Calculated properties

HSE06 run on Fe2O6Sr in P-31m (remark: not the ground state; doubtful) finished: mean electron effective mass = 2.43 m_e